## AcTe3 in Cmcm, orthorhombic
r²SCAN+rVV10, from the Fermi surface results
mean plasma frequency: 5.74 eV

## CoAl3 in P63/mmc
r²SCAN, from the Fermi surface results
mean plasma frequency: 3.70 eV

## HfTa4Ru in P4mm
r²SCAN, from the Fermi surface results
mean plasma frequency: 5.76 eV

## cubic H3Sc
r²SCAN, from the Fermi surface results
mean plasma frequency: 2.65 eV

## Bi3Pb in C2/m, monoclinic
r²SCAN+rVV10, from the Fermi surface results
mean plasma frequency: 2.20 eV

## V5P3N in P63/mcm
r²SCAN, from the Fermi surface results
mean plasma frequency: 2.45 eV

## CsHo2Te3 in R3m, rhombohedral
PBEsol, from the Fermi surface results
mean plasma frequency: 2.77 eV

## ZrTa2S6 in P-31m
r²SCAN+rVV10, from the Fermi surface results
mean plasma frequency: 3.52 eV

## AlCu in Pm-3m, cubic
r²SCAN+rVV10, from the Fermi surface results
mean plasma frequency: 7.28 eV

## C2HfLu in R-3m, rhombohedral
r²SCAN, from the Fermi surface results
mean plasma frequency: 6.31 eV

## CaSiZn in P6_3/mmc, hexagonal
r²SCAN, from the Fermi surface results
mean plasma frequency: 1.54 eV

## Os3Ti4 in I4/mmm, tetragonal
r²SCAN, from the Fermi surface results
mean plasma frequency: 3.57 eV

## C3MoTi3 in Cmcm, orthorhombic
r²SCAN, from the Fermi surface results
mean plasma frequency: 2.94 eV

## Ba2BiF2 in I4/mmm, tetragonal
r²SCAN+rVV10, from the Fermi surface results
mean plasma frequency: 3.79 eV

## As3Hf2 in P4/nmm, tetragonal
r²SCAN+rVV10, from the Fermi surface results
mean plasma frequency: 4.86 eV

## HfO6Sr2Ta in P2_1/c, monoclinic
r²SCAN+rVV10, from the Fermi surface results
mean plasma frequency: 3.49 eV

## CuGaSiY in Cmcm, orthorhombic
r²SCAN, from the Fermi surface results
mean plasma frequency: 4.40 eV

## Al3Cu12Si4 in I-43d, cubic
r²SCAN, from the Fermi surface results
mean plasma frequency: 3.35 eV

## CsW2O6 in Fd-3m
r²SCAN+rVV10, from the Fermi surface results
mean plasma frequency: 1.01 eV

## Ta4O7F5 in C2/m
r²SCAN, from the Fermi surface results
mean plasma frequency: 2.63 eV

## Bi3NaS4 in C2/m, monoclinic
r²SCAN+rVV10, from the Fermi surface results
mean plasma frequency: 4.07 eV

## Ni16Si7Ti6 G-phase
r²SCAN, from the Fermi surface results
mean plasma frequency: 1.87 eV

## Cs3F12In5 in Im-3m, cubic
r²SCAN+rVV10, from the Fermi surface results
mean plasma frequency: 2.54 eV

## AuIn4Sr in Cmcm, orthorhombic
r²SCAN, from the Fermi surface results
mean plasma frequency: 4.63 eV

## Au11Ga20K in P4/mmm, tetragonal
r²SCAN+rVV10, from the Fermi surface results
mean plasma frequency: 5.33 eV

## ordered WGe0.25Si1.75 in P4mm, tetragonal
r²SCAN, from the Fermi surface results
mean plasma frequency: 2.69 eV

## Mg2RuY2 in I4/mmm, tetragonal
r²SCAN+rVV10, from the Fermi surface results
mean plasma frequency: 4.46 eV

## Au2SbSn in P4/mmm, tetragonal
r²SCAN, from the Fermi surface results
mean plasma frequency: 9.39 eV

## AuGe in Cmcm
r²SCAN, from the Fermi surface results
mean plasma frequency: 6.45 eV

## CFSc2 in P4/mmm, tetragonal
r²SCAN, from the Fermi surface results
mean plasma frequency: 4.35 eV

## BiIrSe2 in R-3m, rhombohedral
r²SCAN+rVV10, from the Fermi surface results
mean plasma frequency: 4.19 eV

## Cu5Te4 in P3m1, trigonal
r²SCAN, from the Fermi surface results
mean plasma frequency: 2.91 eV